Computed values

Task: estimate the HSE06 result for Ag1 Br4 In1 [P-42c, tetragonal].
Answer: calculated least direct gap 3.31 eV and calculated band gap with spin-orbit coupling 3.22 eV

Q: What does HSE06 give for rhombohedral double perovskite Ba2LaIrO6?
A: The calculated least direct gap is 1.35 eV.

Task: estimate the HSE06 result for Ag1 Br4 Li2 Rb1 [I-42m, tetragonal].
Answer: calculated least direct gap 4.44 eV and calculated band gap with spin-orbit coupling 4.36 eV

Task: estimate the HSE06 result for C12H15Cl2NO2S [Cc, monoclinic].
Answer: calculated least direct gap 4.83 eV and calculated band gap with spin-orbit coupling 4.82 eV

Task: estimate the HSE06 result for Eu3OsO7 [Cmcm].
Answer: calculated least direct gap 1.65 eV

Task: estimate the HSE06 result for Cs3 F6 U1 [C2/m, monoclinic].
Answer: calculated least direct gap 1.28 eV

Task: estimate the HSE06 result for Mg1 Pu1 Rb1 Se3 [Cmcm, orthorhombic].
Answer: calculated least direct gap 2.73 eV

Task: estimate the HSE06 result for Au1 K1 Se5 [Ibam, orthorhombic].
Answer: calculated least direct gap 1.78 eV, calculated band gap with spin-orbit coupling 1.75 eV and calculated least direct gap with spin-orbit coupling 1.75 eV

Q: What does HSE06 give for Bi1 P1 Se4 [C2/c, monoclinic]?
A: The calculated least direct gap is 1.40 eV, the calculated band gap with spin-orbit coupling is 1.03 eV and the calculated least direct gap with spin-orbit coupling is 1.26 eV.

Task: estimate the HSE06 result for Cl1 Fr3 H2 [P-3m1, trigonal].
Answer: calculated least direct gap 3.44 eV, calculated band gap with spin-orbit coupling 3.27 eV and calculated least direct gap with spin-orbit coupling 3.40 eV

Q: What does HSE06 give for Cl6 Ga1 K2 Y1 [R3, rhombohedral]?
A: The calculated least direct gap is 4.71 eV and the calculated band gap with spin-orbit coupling is 4.65 eV.

Q: What does HSE06 give for C12H12CdN4O5S [P-1, triclinic]?
A: The calculated least direct gap is 3.81 eV and the calculated band gap with spin-orbit coupling is 3.81 eV.

Task: estimate the r2SCAN result for K1 Mo1 O6 Sb1 [Ima2, orthorhombic].
Answer: calculated least direct gap 2.91 eV and calculated band gap with spin-orbit coupling 2.88 eV

Task: estimate the r2SCAN+rVV10 result for Bi3 In1 Rb6 [P21/m, monoclinic].
Answer: calculated least direct gap 0.31 eV and calculated band gap with spin-orbit coupling 0.06 eV

Q: What does r2SCAN+rVV10 give for Ag1 Cl6 K1 Th1 [P-31c, trigonal]?
A: The calculated least direct gap is 3.94 eV and the calculated band gap with spin-orbit coupling is 3.82 eV.

Q: What does HSE06 give for H5 Rb7 Se1 [Cmcm, orthorhombic]?
A: The calculated least direct gap is 3.07 eV and the calculated band gap with spin-orbit coupling is 3.04 eV.

Q: What does r2SCAN give for La1 O8 S2 Tl1 [R-3m, rhombohedral]?
A: The calculated least direct gap is 5.03 eV and the calculated band gap with spin-orbit coupling is 4.93 eV.

Q: What does HSE06 give for P2 Ra1 Th1 [R-3m, rhombohedral]?
A: The calculated least direct gap is 1.00 eV, the calculated band gap with spin-orbit coupling is 0.75 eV and the calculated least direct gap with spin-orbit coupling is 0.79 eV.

Q: What does r2SCAN give for Cs2Nb3F9 [C2/m]?
A: The calculated least direct gap is 1.68 eV.

Task: estimate the r2SCAN+rVV10 result for C14H16N2O6Zn [P-1].
Answer: calculated least direct gap 3.04 eV

Q: What does HSE06 give for Al1 Ir1 Zn1 Zr1 [F-43m, cubic]?
A: The calculated least direct gap is 1.34 eV, the calculated band gap with spin-orbit coupling is 0.42 eV and the calculated least direct gap with spin-orbit coupling is 1.32 eV.

Q: What does HSE06 give for F5 Pd2 Rb1 [Imma, orthorhombic]?
A: The calculated least direct gap is 2.58 eV.

Task: estimate the HSE06 result for TiO(SO4) [Pnma].
Answer: calculated least direct gap 3.71 eV and calculated band gap with spin-orbit coupling 3.70 eV

Q: What does HSE06 give for ZnGaAlTe2Se2 [C2]?
A: The calculated least direct gap is 2.26 eV, the calculated band gap with spin-orbit coupling is 2.10 eV and the calculated least direct gap with spin-orbit coupling is 2.10 eV.

Task: estimate the HSE06 result for Br2 Fe2 I6 Mn1 [P-3, trigonal].
Answer: calculated least direct gap 2.13 eV and calculated band gap with spin-orbit coupling 1.65 eV

Task: estimate the HSE06 result for PbMoP2O8 [C2/c].
Answer: calculated least direct gap 1.89 eV

Task: estimate the HSE06 result for Er1 H1 O12 P4 [P21/c, monoclinic] (remark: 4f levels left out).
Answer: calculated least direct gap 7.74 eV

Q: What does HSE06 give for HgVAsO6 [P312]?
A: The calculated least direct gap is 2.68 eV, the calculated band gap with spin-orbit coupling is 2.11 eV and the calculated least direct gap with spin-orbit coupling is 2.63 eV.

Task: estimate the HSE06 result for CaCuScSe3 [Cmcm].
Answer: calculated least direct gap 1.75 eV and calculated band gap with spin-orbit coupling 1.44 eV

Task: estimate the HSE06 result for Ba2 Br1 I3 [C2/m, monoclinic].
Answer: calculated least direct gap 4.92 eV, calculated band gap with spin-orbit coupling 4.56 eV and calculated least direct gap with spin-orbit coupling 4.65 eV

Q: What does r2SCAN+U give for Mg2 Ni1 O4 [Imma, orthorhombic]?
A: The calculated least direct gap is 1.01 eV.

Q: What does HSE06 give for Bi1 In2 Li1 O6 [R3, rhombohedral]?
A: The calculated least direct gap is 2.47 eV, the calculated band gap with spin-orbit coupling is 2.46 eV and the calculated least direct gap with spin-orbit coupling is 2.49 eV.